Simulation summary

Compound & Space group & Case & Theory & Remark & Result \\
\hline
VN & P6̄m2 & vacancy-mediated La diffusion, replacing vanadium, with a vanadium-site vacancy as its partner & RPBE on r2SCAN geometries & not checked against measurements; a structure wasn't relaxed in its final electronic state; activation energies built on it missed their lab check & migration barrier (within the (001) plane) 3.38 eV; upper bound on the migration barrier (in all three dimensions) 3.58 eV; top of the highest hop in which the guest moves (above the lowest guest-vacancy pair) 0.98 eV \\
diffusion of the pair of substitutional Mg and a vacancy on Si sites along the (110) twin boundary in MnP-type NiSi & - & - & RPBE & not checked against measurements & migration barrier (along [001]) 1.74 eV; migration barrier (along [1-10]) 1.74 eV; migration barrier in the easiest direction minus the bulk's 0.50 eV; migration barrier in the easiest direction minus the bulk's, plus the segregation energy -0.60 eV \\
interstitial Al atom diffusing along the (112̄1) twin boundary of WC-prototype TaN & - & - & DFT-r2SCAN & not checked against measurements; some host atoms leave their sites in the lowest form & migration barrier (along [11-2-6]) 3.79 eV \\
rutile GeO2 & P42/mnm & Sn migration by the interstitial mechanism, path: the lowest for long-range travel along one line, charge +4 & DFT-PBEsol & not checked against measurements & migration barrier 2.14 eV; migration volume (positive if pressure raises the barrier) 0.4 Å³; slope of the migration barrier with tensile biaxial strain in the (001) plane -93 meV/%; slope of the migration barrier with tensile strain under uniaxial stress along [100] (minimum over orientations) -147 meV/%; slope of the migration barrier with tensile strain under uniaxial stress along [100] (maximum over orientations) 101 meV/% \\
diffusion of the interstitial F in bulk CoSi2 & - & - & DFT-PBEsol & the same calculation in r2SCAN missed its lab check; some host atoms leave their sites in the lowest form & migration barrier 1.47 eV \\
MoP & P6̄m2 & vacancy-mediated Si diffusion, replacing phosphorus, with a phosphorus-site vacancy as its partner & HSE06 on r2SCAN geometries & not checked against measurements; a hybrid on so coarse a k-mesh is unreliable in a metal; activation energies built on it missed their lab check & migration barrier (within the (001) plane) 2.01 eV \\
migration of O interstitials along the (011) twin boundary in TiSi₂ with the C54 structure & - & axis convention a < b < c (shortest to longest) & DFT-PBEsol & not checked against measurements & migration barrier (along [100]) 0.92 eV; migration barrier (along [01-1]) 0.68 eV; migration barrier in the easiest direction minus the bulk's 0.32 eV; migration barrier in the easiest direction minus the bulk's, plus the segregation energy -0.41 eV \\
TiSi & Pnma & migration of the Pd interstitial, axes b < c < a & RPBE on r2SCAN geometries & not checked against measurements & migration barrier (along [010]) 1.48 eV; migration barrier (in all three dimensions) 1.72 eV; solution energy at the highest saddle (against bulk Pd) 4.42 eV \\
diffusion of the pair of substitutional Si and a vacancy on Ni sites along the Σ7 (321)[-111] symmetric tilt grain boundary in CsCl-type NiAl & - & - & RPBE & not checked against measurements; a path might leave an antisite behind & migration barrier (along [-111]) 1.78 eV; migration barrier (along [1-45]) 2.10 eV \\
diffusion of the Mo vacancy along the coincidence interface of tetragonal MoSi2(110) with Si-terminated 3C-SiC(111) & - & 4:9 heterointerface supercell, azimuthal angle 0.1°, misfit strain of -2% and -2.3% accommodated in SiC & DFT-r2SCAN & this method missed its lab check; an idealized interface & migration barrier (along [-111]) 3.71 eV; migration barrier (in the plane, perpendicular to [-111]) 3.71 eV; migration barrier in the easiest direction minus the bulk's -2.19 eV; migration barrier in the easiest direction minus the bulk's, plus the segregation energy -3.84 eV \\
diffusion of the pair of substitutional S and a vacancy on Si sites along the coincidence interface of Si-terminated CoSi2(111) with β-Si3N4(0001) & - & matched at 4:1 surface cells, rotated by 0°, Si3N4 strained by -1.2% and -1.2% & DFT-PBEsol & the same calculation in r2SCAN missed its lab check; an idealized interface; depends on the coverage, as the cell is narrow & migration barrier (along [-101]) 1.98 eV; migration barrier (along [1-21]) 1.98 eV; migration barrier in the easiest direction minus the bulk's 0.12 eV; migration barrier in the easiest direction minus the bulk's, plus the segregation energy -0.53 eV \\
RuSi & Pm-3m & Cu migration by the interstitial mechanism & DFT-r2SCAN & not checked against measurements & migration barrier (in all three dimensions) 0.49 eV; solution energy at the highest saddle (against bulk Cu) 6.91 eV \\
Ni₂Si & Pnma & vacancy-mediated Co diffusion, substitutional on the Ni site, paired with a Ni vacancy, b < a < c setting & PBEsol on r2SCAN geometries & not checked against measurements; activation energies built on it missed their lab check & migration barrier (along [010]) 1.38 eV; upper bound on the migration barrier (within the (100) plane) 1.73 eV; upper bound on the migration barrier (in all three dimensions) 2.02 eV; top of the highest hop in which the guest moves (above the lowest guest-vacancy pair) 1.38 eV \\
Rh & Fm3̄m & vacancy-mediated Ca diffusion, replacing rhodium, with a rhodium-site vacancy as its partner & RPBE on r2SCAN geometries & not checked against measurements & migration barrier (in all three dimensions) 1.67 eV; top of the highest hop in which the guest moves (above the lowest guest-vacancy pair) 0.28 eV; solute-vacancy binding energy (positive if they attract) 0.51 eV \\
Mo₂C & Pbcn & vacancy-mediated Pt diffusion, on the Mo site, paired with a V_Mo, axes a < c < b & optB86b-vdW on r2SCAN geometries & not checked against measurements; activation energies built on it missed their lab check & migration barrier (along [001]) 2.77 eV; upper bound on the migration barrier (within the (010) plane) 2.78 eV; upper bound on the migration barrier (in all three dimensions) 2.88 eV; top of the highest hop in which the guest moves (above the lowest guest-vacancy pair) 2.14 eV \\
diffusion of the Mo self-interstitial along the coincidence interface of tetragonal MoSi2(110) with Ru(0001) & - & 7:19 surface cells in registry, relative rotation 4.2°, ruthenium strained by 1.6% and 1.3% & RPBE & the same calculation in r2SCAN missed its lab check; an idealized interface; metastable, as the host can rebuild around the defect; the defect's lowest form includes an antisite, and might come apart; a path might leave an antisite behind & migration barrier (along [-111]) 2.23 eV; migration barrier (in the plane, perpendicular to [-111]) 2.23 eV; migration barrier in the easiest direction minus the bulk's 0.97 eV; migration barrier in the easiest direction minus the bulk's, plus the segregation energy -2.34 eV \\
WSi₂ & I4/mmm & vacancy-mediated Rh diffusion, replacing silicon, with a silicon-site vacancy as its partner & DFT-r2SCAN & not checked against measurements; an upper bound; activation energies built on it missed their lab check & migration barrier (within the (001) plane) 0.95 eV; upper bound on the migration barrier (in all three dimensions) 2.97 eV; top of the highest hop in which the guest moves (above the lowest guest-vacancy pair) 0.28 eV \\
Ta₂N & P3̄1m & vacancy-mediated Na diffusion, replacing tantalum, with a tantalum-site vacancy as its partner & optB86b-vdW on r2SCAN geometries & not checked against measurements; activation energies built on it missed their lab check & migration barrier (within the (001) plane) 3.99 eV; upper bound on the migration barrier (in all three dimensions) 4.43 eV; top of the highest hop in which the guest moves (above the lowest guest-vacancy pair) 1.60 eV \\
rhombohedral AlLaO₃ & - & migration of the Ar interstitial, path: the lowest for long-range travel, charge 0 & DFT-r2SCAN & not checked against measurements & migration barrier 1.00 eV \\
Ti₅Si₃ & P6₃/mcm & vacancy-mediated Be diffusion, replacing titanium, with a titanium-site vacancy as its partner & DFT-r2SCAN & not checked against measurements; an upper bound; activation energies built on it missed their lab check & migration barrier (along [001]) 2.51 eV; upper bound on the migration barrier (in all three dimensions) 2.91 eV; top of the highest hop in which the guest moves (above the lowest guest-vacancy pair) 1.18 eV \\
TaB₂ & P6/mmm & vacancy-mediated Na diffusion, replacing tantalum, with a tantalum-site vacancy as its partner & RPBE on r2SCAN geometries & not checked against measurements; a structure wasn't relaxed in its final electronic state; activation energies built on it missed their lab check & migration barrier (within the (001) plane) 6.39 eV; upper bound on the migration barrier (in all three dimensions) 8.29 eV; top of the highest hop in which the guest moves (above the lowest guest-vacancy pair) 3.20 eV \\
diffusion of the pair of substitutional S and a vacancy on Si sites along the coincidence interface of C54 TiSi2(001) with Si-terminated 3C-SiC(111) & - & supercell of 3:7 surface unit cells, 10.7° in-plane rotation, 1.6% and 1% strain applied to SiC, indexed with a < b < c & DFT-PBEsol & the same calculation in r2SCAN missed its lab check; an idealized interface & migration barrier (along [110]) 2.41 eV; migration barrier (in the plane, perpendicular to [110]) 2.41 eV; migration barrier in the easiest direction minus the bulk's 1.42 eV; migration barrier in the easiest direction minus the bulk's, plus the segregation energy -0.92 eV \\
Ta₂C & P3̄m1 & vacancy-mediated Fe diffusion, replacing tantalum, with a tantalum-site vacancy as its partner & DFT-r2SCAN & not checked against measurements; activation energies built on it missed their lab check & migration barrier (within the (001) plane) 3.24 eV; upper bound on the migration barrier (in all three dimensions) 4.56 eV; top of the highest hop in which the guest moves (above the lowest guest-vacancy pair) 2.48 eV \\
NbN & P6̄m2 & vacancy-mediated Au diffusion, replacing nitrogen, with a nitrogen-site vacancy as its partner & RPBE on r2SCAN geometries & not checked against measurements; activation energies built on it missed their lab check & migration barrier (within the (001) plane) 3.20 eV; upper bound on the migration barrier (in all three dimensions) 3.83 eV; top of the highest hop in which the guest moves (above the lowest guest-vacancy pair) 1.34 eV \\